Calculations on a C atom (in C8H10O2Ru; bonded to 3 H and C; one of 2 alike) of the adsorbed product of the step Ru(dmbd)(CO)3 → Ru(dmbd)(CO)2* + CO (dmbd = 2,3-dimethylbutadiene) on hydroxylated α-Al2O3(0001), with 15.3 bridging OH per nm² (coverage 0.73 per nm²) with PBEsol ΔSCF on r2SCAN+rVV10 geometries (remark: not checked against measurements; the product may have lower forms) yield a core-level C 1s binding-energy shift (relative to C bonded to 3 H and C in gaseous Ru(dmbd)(CO)3) of -1.10 eV.

With transition-state theory on ωB97M-V//r2SCAN+rVV10, we obtain for SiH3(NSi2H6) adsorbed on Si(100)-(2×1), with one H on each dimer atom (1.18 nm² cell) (remark: not checked against measurements) a log10 of the rate constant of molecular desorption in s⁻¹ (150 °C) of 11.3 and a log10 of the rate constant of molecular desorption in s⁻¹ (250 °C) of 12.4.

With HSE06-D3(BJ)//r2SCAN+rVV10, we obtain for the reaction [C2H3O2]* + Ru(tmm)(CO)3 → [C2H3O2]Ru(tmm)(CO)2* + CO (Ru(tmm)(CO)3 = tricarbonyl(trimethylenemethane)ruthenium) at a full inhibitor layer of acetic acid (bound by AcOH + OH* → C2H3O2* + H2O; 3.4 per nm²) on a-SiO2 with an OH site density of 4.1 sites/nm² (1.45 nm² supercell) (remark: not checked against measurements; one patch of a glass that a learned potential made; the slab has a lower form) a reaction energy (from the separated reactants to the adsorbed products) of 0.70 eV and a reaction energy (from the separated reactants to the separated products) of 0.88 eV.

Calculations on Au on Hf's site in monoclinic HfO2 (P21/c) (charge 0, spin 1/2, about C1 symmetry, nucleus: Hf with 7 O at 2.07 to 2.16 Å, 2.07 Å from the atom with the most spin) with DD-PBE0 on HSE06 geometries (remark: this charge is never the stable one; the isotropic part lacks core polarization) yield an isotropic ¹⁷⁷Hf hyperfine coupling a of -23.2 MHz and an axial ¹⁷⁷Hf hyperfine coupling b (A∥ = a + 2b) of 0.65 MHz.

Calculations on a Rh_Mg center in MgO (Fm-3m) (best-case growth conditions for incorporation, μ_Rh = 0 eV and μ_Mg = -4.43 eV with the elemental standard states as zero) with r2SCAN with HSE06 band edges (remark: an unsure finite-size correction; not checked against measurements) yield a formation energy with Fermi level at valence band top (charge +3) of -3.41 eV.

Calculations on an unsupported (111) nanosheet comprising 5 cationic layers of m-ZrO2 (P21/c) (H2O coverage of 2 per 49 Å² on each side) with r2SCAN+rVV10 (remark: not checked against measurements) yield a mean bond length in cation layer 1 (counted from the surface, mean of both faces) of 2.139 Å, a mean bond length in cation layer 2 (counted from the surface, mean of both faces) of 2.138 Å and a mean bond length in cation layer 3 (counted from the surface, mean of both faces) of 2.141 Å.

With PBE0-D3(BJ), we obtain for the gas-phase reaction NCl2 → NCl + Cl (remark: not checked against measurements) a bond dissociation enthalpy at 298 K of 196.3 kJ/mol and a reaction entropy at 298 K and 1 bar of 117 J/(mol K).

With LAK on r2SCAN geometries, we obtain for an O atom (bonded to 2 In, 1 Ga and 1 Zn; 3.57 Å from the defect) at interstitial H (charge +1; as a hydroxyl; nearest metals Zn at 2.4 Å, In at 2.5 Å, Ga at 2.5 Å, Ga at 2.5 Å and Zn at 2.6 Å) in amorphous multicomponent oxide with In, Ga and Zn cations in a mole ratio of 2:1:2 (remark: such values missed their lab check; a learned potential made the glass; the sign means little, as η is near 1) a quadrupole coupling C_Q of ¹⁷O of 2.12 MHz.

Calculations on polar orthorhombic (Pca21) Hf0.5Zr0.5O2 with Ba on 3.12% of the cation sites and compensating vacancies on 1.56% of the O sites ((001) film at +2% biaxial strain, one quasi-random Zr16Hf15BaO63 cell) with r2SCAN+rVV10 yield an effective coordination number of Ba of 7.0, a mean bond length of Ba of 2.617 Å, an effective coordination number of Hf of 6.5, a mean bond length of Hf of 2.138 Å, an effective coordination number of Zr of 6.5 and a mean bond length of Zr of 2.153 Å.

With HSE, we obtain for an O vacancy near the interface of amorphous HfO2 on amorphous InGaZnO4 (2.0 Å into the amorphous InGaZnO4 from interface 2, total charge +1, reaction: H in the O vacancy → the vacancy + H on a nearby anion) (remark: one path at one site in one model; not checked against measurements) a reverse barrier of 1.63 eV.

With HSE06 on r2SCAN geometries, we obtain for an O atom (bonded to 1 In and 2 Ga; 3.23 Å from the defect) at an O vacancy (charge 0; the missing O was bonded to 1 Ga and 2 Zn; nearest metals Ga at 1.5 Å, Zn at 1.7 Å, Zn at 1.9 Å, Ga at 2.7 Å and Ga at 2.7 Å) in amorphous InGaZnO4 quenched at 270 K/ps (remark: such values missed their lab check; a learned potential made the glass; includes a lasting rearrangement of the glass) a quadrupole coupling C_Q of ¹⁷O of 3.41 MHz.

Calculations on the Mg + S system (two neutral atoms in free space) (lowest-lying state found, unrestricted orbitals) with scalar-relativistic CCSD(T) (remark: unlike r2SCAN's) yield a net number of unpaired spins (0.125 Å apart) of 2, a net number of unpaired spins (0.15 Å apart) of 2 and a net number of unpaired spins (0.3 Å apart) of 2.

Calculations on polar o-ZrO2 with 6.25% of the cations replaced by La and 1.56% of the O sites left vacant as compensation ((001) film, +1% biaxial strain, one Zr30La2O63 SQS) with HSE06 on r2SCAN+rVV10 geometries (remark: not checked against measurements) yield a calculated band gap (counting any defect levels) of 4.87 eV.

Calculations on a Ga dangling bond with two As and one O back-bond near the Al2O3/Ga-terminated GaAs(001) interface (0.8 Å into the GaAs from interface 1, the upper cation-terminated (001) face of GaAs against Al2O3, total charge 0, reaction: Ga-H + H′2 → Ga-H′ + HH′) with HSE (remark: one path at one site in one model; not checked against measurements) yield an energy of the final state relative to the neutral passivated site alone and H2 in the gas of 0.71 eV.

Calculations on the F + Sc system (two neutral atoms in free space) (lowest-lying state found, unrestricted orbitals) with scalar-relativistic Hartree-Fock (remark: unlike r2SCAN's) yield a net number of unpaired spins (0.35 Å apart) of 2, a net number of unpaired spins (0.6 Å apart) of 4 and a net number of unpaired spins (1 Å apart) of 0.00.

With r2SCAN with spin–orbit coupling + Boltzmann transport with a constant mean free path, we obtain for RuZrAs (P-62m) (cell and coordinates from the r²SCAN meta-GGA) (remark: not checked against measurements) a transverse orbital magnetoresistance Δρ/ρ (averaged over three axes, with field times mean free path at 100 T nm) of 2.5 %, a transverse orbital magnetoresistance Δρ/ρ (averaged over three axes, with field times mean free path at 1000 T nm) of 57 %, a longitudinal orbital magnetoresistance Δρ/ρ (averaged over three axes, with field times mean free path at 100 T nm) of 1.2 % and a longitudinal orbital magnetoresistance Δρ/ρ (averaged over three axes, with field times mean free path at 1000 T nm) of 27 %.

With r2SCAN + Boltzmann transport with electron-phonon scattering, we obtain for Heusler LuNi2Sn (Fm-3m) (remark: this method missed its lab check on Hall coefficients for a constant mean free path) an ordinary weak-field Hall coefficient at 295 K (negative if electron-like) of 6.24 ×10⁻¹⁰ m³/C and a phonon-limited Hall mobility at 295 K of 13 cm²/(V s).

With r2SCAN-D4/SMD//B3LYP-D4 with no outer waters and a literature proton hydration energy, we obtain for the aqueous equilibrium [Ga(H2PO4)(H2O)5]²⁺ ⇌ [Ga(H2PO4)(OH)(H2O)4]⁺ + H⁺ (ligand, in any protonation state: phosphate) (remark: the same calculation in ωB97M-V/SMD missed its lab check; the method's mean absolute error on like measurements is 4.0 log units) a pKa at 25 °C of -0.6.

With CCSD(T)-corrected RPA+rSE//r2SCAN+rVV10, we obtain for H2O adsorbed on 4H-SiC(000-1) with monolayer H termination of the top C atoms (molecularly adsorbed at 1.02 per nm²) (remark: not checked against measurements) an adsorption energy (negative if bound) of -0.12 eV.

Calculations on the gas-phase reaction HfI(NMe2)3 → Hf(NMe2)3 + I with a collision-limit estimate on CCSD(T)//PBE0-D3(BJ) (remark: not checked against measurements) yield a log10 of an upper bound on the high-pressure rate constant in s⁻¹ (200 °C) of -28.2, a log10 of an upper bound on the high-pressure rate constant in s⁻¹ (300 °C) of -20.3 and a log10 of an upper bound on the high-pressure rate constant in s⁻¹ (400 °C) of -14.7.

Calculations on Si(nPr)(OMe)3 adsorbed on TiN(111), with a full layer of O in the places of the next N, and H on one O in three (molecularly adsorbed at 0.62 per nm²) with rev-vdW-DF2 (remark: not checked against measurements; an idealized termination) yield an adsorption energy (negative if bound) of -1.06 eV.

Calculations on AlAu (P21/m) (Au excess of 0.2 at.%, monoclinic cell setting with β = 92°) with PBEsol + transition-state theory with r2SCAN vibrations (remark: the same calculation in r2SCAN missed its lab check on diffusion in compounds; a lower path may exist) yield a Arrhenius activation energy at 300 °C of the net-transport (not tracer) diffusivity of whole formula units (along b) of 1.10 eV, a log10 of the net-transport (not tracer) diffusivity of whole formula units in cm²/s at 100 °C (along b) of -19.9, a log10 of the net-transport (not tracer) diffusivity of whole formula units in cm²/s at 300 °C (along b) of -14.8 and a log10 of the net-transport (not tracer) diffusivity of whole formula units in cm²/s at 400 °C (along b) of -13.3.

Calculations on Cu/Cu(111), single adatom at an A-type step with alternating Cu and W edge atoms with RPBE (remark: the same calculation in r2SCAN+rVV10 missed its lab check on metal adatoms; the slab's magnetism may be an artefact; the added element's arrangement is assumed) yield an adsorption energy at the step's foot, from the free atom (negative if bound) of -3.110 eV.

Calculations on SiH3OH adsorbed on Mo(110) with r2SCAN+rVV10//rev-vdW-DF2 (remark: the same calculation in rev-vdW-DF2 missed its lab check; some starts fell apart, so it may be short-lived) yield an adsorption energy (negative if bound) of -2.93 eV and a formation energy (against H2O(g), SiH4(g) and H2(g)) of -3.61 eV.

Calculations on the gas-phase dissociation GeMe3(SiH3) → GeMe3 + SiH3 with ωB97M-V//ωB97X-D3(BJ) (remark: not checked against measurements) yield a bond dissociation energy at 0 K of 3.15 eV.

Calculations on the wet-etch step in which H3PO4 in water breaks the Si-N bond of the SiCN cluster model Si(CH3)(OH)2-NHSiH3 (plus 3 explicit H2O, etchant conc. 1 M, proceeding associatively) with ωB97M-V/C-PCM//B3LYP-D4 (remark: this method missed its lab check; ωB97M-V's Si-N barriers are far below those from measured etch rates) yield a Gibbs energy barrier at 25 °C (largest rise from the reactants or any minimum reached first) of 42.2 kJ/mol and a log10 of the Eyring rate per bond in s⁻¹ (25 °C, 1 mol/L of etchant) of 5.4.

With RPBE on r2SCAN geometries, we obtain for Au on Ta's site in amorphous Ta36Si14N50 (mean over sites) (remark: not checked against measurements; a learned potential made the glass; the glass settled further at some sites; only 1 site gave a value) a substitution energy (against bulk Au and bulk Ta) of 2.64 eV.

Calculations on a regular Al-Sn bond near the interface of amorphous Al2O3 on SnO(001) (0.7 Å into the SnO from interface 1, total charge 0, reaction: Al-Sn + H2O → Al-OH + H-Sn) with r2SCAN+rVV10 + transition-state theory with a kT/h prefactor (remark: one path at one site in one model; an end point may not be fully relaxed; the reactants have a lower arrangement; not checked against measurements) yield a log10 of the zero-point-corrected forward rate per second (at 125 °C) of -10.1 and a log10 of the zero-point-corrected forward rate per second (at 400 °C) of -0.5.

Calculations on an O atom (neighbours Ga at 1.86 Å (which has 3 O), Ga at 1.96 Å (5 O), Ga at 2.05 Å (6 O), Ga at 2.19 Å (5 O); 2.83 Å from the defect) at an O vacancy (charge +1; the missing O was bonded to 3 Ga; nearest metals Ga at 1.8 Å, Ga at 2.0 Å, Ga at 2.3 Å, Ga at 3.2 Å and Ga at 3.7 Å) in amorphous gallium zinc oxide with an atomic Ga:Zn ratio of 5:1 with HSE06 on r2SCAN geometries (remark: a learned potential made the glass; this form is never the stable one in HSE06) yield a net s spin on the atom (in its PAW sphere) of 0.007 electrons and a net p spin on the atom (in its PAW sphere) of 0.044 electrons.

Calculations on the reaction Si-O + H2 → Si-H + H-O of one molecule with one Si-O bond in SiCO glass without hydrogen (carbon content 9 at.%, represented by Si42C10O64) (on average for 3 bonds taken as representative) with r2SCAN on r2SCAN+rVV10 geometries (remark: barely checked against measurements; the glass is a bond-switching model; probably about 0.2 eV too low, to judge by coupled cluster on molecules; at some sites the attacked bond doesn't fully break) yield a transition-state energy (relative to the free gas and the empty glass) of 2.58 eV and an activation barrier (from the molecule's lowest state beside the bond) of 2.40 eV.

Calculations on the reaction Zn* + 2 F* + 2 HCl(g) → Zn vacancy + ZnCl2(g) + 2 HF(g) at a top Zn atom (originally bonded to 5 F) on ZnF2 (110) (1.65 nm² surface cell) with RPBE//r2SCAN+rVV10 (remark: r2SCAN+rVV10 missed its lab check on which materials etch) yield an overall reaction energy per atom removed of 0.61 eV.

Calculations on decomposition of surface-bound SiClF2 to SiClF* and F* on Ru/Si-terminated CsCl-type RuSi (110) with harmonic transition-state theory on r2SCAN+rVV10//rev-vdW-DF2 (remark: the same calculation in rev-vdW-DF2 missed its lab check on barriers) yield a log10 of the forward rate constant in s⁻¹ (200 °C) of -1.4, a log10 of the forward rate constant in s⁻¹ (300 °C) of 1.1, a log10 of the forward rate constant in s⁻¹ (400 °C) of 2.8 and a log10 of the backward rate constant in s⁻¹ (300 °C, per site at unit coverages) of 8.9.